{"compound": "Bi1 Sc4 Se1 Te2", "space_group": "P2/m", "system": "Sb atom occupying a Bi lattice site (Sb_{Bi}), sublattice concentration 1/4", "method": "HSE06", "average DOS within approximately ±0.4 eV of the Fermi level [states/eV per atom]": 0.436}
{"compound": "Cu4 In1 Pd1", "space_group": "F-43m", "system": "Zn atom occupying a Cu lattice site (Zn_{Cu}), sublattice concentration 1/16", "method": "r2SCAN", "average DOS within approximately ±0.4 eV of the Fermi level [states/eV per atom]": 0.337}
{"compound": "ZrSe2I2", "system": "As substituting for Se (site 1 of 2) in a sheet, 1 in 12", "method": "HSEsol", "electron affinity χ [eV]": 4.82}
{"compound": "As3 Be2 P1 Pb1 Sn1", "space_group": "P1", "method": "LDA", "remark": "doubtful: it includes the strain energy of another functional's geometry", "mixing enthalpy with respect to C2 Be2Sn2PAs3 and C2 Be2Pb2PAs3 [meV per atom]": 0.912}